Crystal, Symmetry, Case, Functional, Calculated band gap [eV]
monoclinic Cd6S2SeTe3, Cm, -1% biaxial strain in the (001) plane, GW (G0W0@r²SCAN), 1.3
tetragonal potassium manganese antimonide KMnSb, P4/nmm, -, evGW@r²SCAN, 1.7